Computed values

At the PET-MAD-S 1.6 (machine-learned potential) level, a two-dimensional structure of GaGe$_2$S$_5$Sb shows an E$_{form}$ of -0.32 eV atom⁻¹.

According to DFT-PBEsol, a two-dimensional structure of CuO has an a-axis length of 3.829 Å, a mean distance to the closest neighbouring atom of 1.932 Å, a height difference Δz between the highest and lowest atoms of 0.512 Å, a minimum distance from Cu to its nearest neighbors of 1.932 Å and a longest Cu bond length in the first coordination shell of 1.932 Å.

At the DFT (LDA) level, ThCr2Si2-type As$_2$BaCo$_2$ (FM) (remark: doubtful: it includes the strain energy of another functional's geometry) shows an E$_{form}$ of -0.66 eV atom⁻¹.

At the rev-vdW-DF2 level, InO$_3$P (R3m, rhombohedral) shows a K$_0$ of 86 GPa.